First-principles data

When antimony selenide (Sb2Se3) (Pnma) (-3% uniaxial strain along [001]) is calculated with PET-OMat-S+D3(BJ) (machine-learned potential), the strain energy is 3.385 meV per atom and the stress along the uniaxial loading direction (positive for tension) is -1.388 GPa.

We ran PET-OMAD-S (machine-learned potential) on Co2Si2Zr (I4/mmm) (+3% uniaxial strain along [001]) and found that its strain energy is 8.897 meV per atom and its stress along the uniaxial loading direction (positive for tension) is 7.075 GPa.